First-principles data

FeRhNi2 [I4/mmm, tetragonal] was studied in HSE06, where its magnetization M equals 1.41 μ_B/atom.

the (100) FeTi2Si2 surface [P4/mbm, tetragonal] (6.0 Å thick layer) was studied in r2SCAN+rVV10 (remark: doubtful), where its magnetization M equals 0.29 μ_B/atom.

PuGe3 [Pm-3m, cubic] was studied in HISS (remark: not the ground state), where its magnetization M equals 1.26 μ_B/atom.

Within BEEF-vdW, a (110)-cut slab of Ni4Zn (~12 Å thick ({210} of the parent cubic lattice)) is found to have a magnetization M of 0.31 μ_B/atom.

CsMnBiCl6 [P312, trigonal] was studied in HISS, where its magnetization M equals 0.56 μ_B/atom.

Within PBEsol+SOC, the (100) NdCo2B2 surface [I4/mmm, tetragonal] (3.5 Å thick layer) is found to have a magnetization M of 0.97 μ_B/atom.

Within r2SCAN+rVV10, the (110) surface of Cr8Co [I4/mmm] (11.9 Å film) (remark: doubtful) is found to have a magnetization M of 0.24 μ_B/atom.

Within r2SCAN+D3(BJ), the (100) Cs4RhO4 surface [I4/m, tetragonal] (8.6 Å thick layer) (remark: not the ground state) is found to have a magnetization M of 0.33 μ_B/atom.

the (11-20) Ti3Cu4Al2 surface [P-3m1, trigonal] (6.4 Å thick layer) was studied in PBEsol, where its magnetization M equals 0.18 μ_B/atom.

the (100) ScMnPt2 surface [I4/mmm, tetragonal] (6.1 Å thick layer) was studied in r2SCAN+rVV10, where its magnetization M equals 1.11 μ_B/atom.

EuCo2P2 [I4/mmm, tetragonal] was studied in r2SCAN (remark: doubtful: it relaxed to a cell whose proportions differ from the given one's by over 8%), where its magnetization M equals 1.64 μ_B/atom.

Within LDA, the (101) Fe2PtAl3 surface [P4/mmm, tetragonal] (11.0 Å thick layer) is found to have a magnetization M of 0.25 μ_B/atom.